First-principles data

| crystal | space group | system | functional | remark | result |
|---|---|---|---|---|---|
| F/Si(111) at a coverage of one F on every top-layer Si atom | - | etch step (*Si)2SiF2 + HCl(g) → (*Si)SiClF2 + *SiH (HCl breaking the Si-Si back bond; once the site has reacted with 1 F2), simulation cell of 1.15 nm² | HSE06-D3(BJ)//r²SCAN+rVV10 | an adsorbed atom starts beneath the surface; its k-points omit Γ, so the gap may be too wide | calculated E_g of the thin slab before reaction, surface states included 1.90 eV; E_HOMO − E_vac of the slab before reaction -7.34 eV; energy of the lowest unoccupied state of the initial slab, referenced to vacuum -5.44 eV; calculated energy gap E_g of the thin slab with its surface states at the transition state 1.90 eV |
| amorphous Al2O3 with 7.2 OH per nm² | - | Cl atom (bonded to Sn; Cl-Sn 2.34 Å; one of 2 alike) of intact adsorbed SnCl4, coverage 0.90 per nm² | PBEsol ΔSCF on r²SCAN+rVV10 geometries | not checked against measurements; one small patch, and a learned potential made the glass; the surface is metastable, as it has a lower form | ΔE_B(Cl 2p3/2) relative to Sn-bonded Cl in SnCl4 gas -2.84 eV |
| Ta(CH3)(NH)Cl2/ε-TaN(10-11) (N-terminated surface) | - | - | rev-vdW-DF2 | some starts fell apart, so it may be short-lived | net atoms-in-molecules (AIM) charge of the adsorbate -0.78 e; work function change upon adsorption at one adsorbate per 1.12 nm² 0.65 eV; highest harmonic wavenumber of the adsorbate 3334 cm⁻¹ |
| wurtzite AlN | P63mc | interstitial H, net spin 1 μB at charge 0 and 0 μB at charge -1 | HISS | one charge is never the lowest (negative U) | configuration coordinate displacement ΔQ for the 0/-1 transition 1.57 amu^½ Å; largest shift in atomic position between the relaxed 0 and -1 charge states 0.24 Å |
| freestanding monolayer h-BN with Mo substituted at the B site | - | - | dielectric-dependent range-separated hybrid r²SCAN | such values missed their lab check | (+1/0) CTL above the VBM 1.87 eV; charge-state transition energy E(+1/0) on the absolute vacuum scale -5.97 eV |
| reaction Ru(dmbd)(CO)3* + O* → Ru(CH3C(CH)C(CH2)CH3)(CO)3* + OH* on Ru(10-11) | - | dmbd: 2,3-dimethylbutadiene | rev-vdW-DF2 | this method puts whole depositions too far uphill | reaction energy for separately adsorbed reactants and products 0.06 eV |
| gaseous SiHF2Br | - | name: bromodifluorosilane | ωB97M-V//ωB97X-D3(BJ) | - | VIE 11.63 eV; adiabatic ionization potential 11.09 eV |
| hexagonal La2O3 | P-3m1 | C on La's site, charge +3, spin 1, about C1 symmetry, nucleus: O with 4 La at 2.34 to 2.43 Å, 6.4 Å from the atom with the most spin | PBEsol on HSE06 geometries | a lower, rearranged state exists; not fully relaxed | ¹⁷O Fermi contact term -2.31 MHz; ¹⁷O dipolar hyperfine coupling T (A∥ = a_iso + 2T) -5.84 MHz; electric quadrupole interaction constant eQV_zz/h of O-17 -1.43 MHz; spin density integrated over the atom's Voronoi cell 0.075 electrons |
| barium–hafnium neutral-atom pair in isolation | - | pair energy minus the sum of the isolated-atom energies, lowest state found | scalar-relativistic CCSD(T) | not checked against measurements | interaction potential at an internuclear distance of 0.4 Å 8525.6 eV; interaction potential at an internuclear distance of 0.7 Å 1314.3 eV; interaction potential at an internuclear distance of 0.8 Å 780.9 eV; interaction potential at an internuclear distance of 0.9 Å 486.1 eV; interaction potential at an internuclear distance of 1 Å 312.6 eV |
| unimolecular decomposition of RuO3F(g) to RuO3(g) and F(g) | - | - | PBE0-D3(BJ)//ωB97X-D3(BJ) | not checked against measurements | BDE(0 K) 3.09 eV |
| amorphous Ta2O5 surface bearing 4.7 OH groups per nm² | - | reaction O-H* + MoO2Cl2 → O-MoO2Cl* + HCl, A = 1.27 nm² per cell | optB88-vdW//r²SCAN+rVV10 | r2SCAN+rVV10 missed its lab check on barriers; a higher saddle may lie on the way; a lower path may exist; a proton moves first, over the path's highest saddle; one patch of a glass that a learned potential made; other bonds change too; the slab has a lower form | transition-state energy (relative to the separated reactants, after a proton's move) -1.25 eV |
| the gas-phase dissociative electron attachment e⁻ + RhH(PF3)2 → RhH(PF3)⁻ + PF3 | - | - | ωB97M-V//ωB97X-D3(BJ) | not checked against measurements | reaction threshold energy from thermochemistry at 0 K -0.04 eV |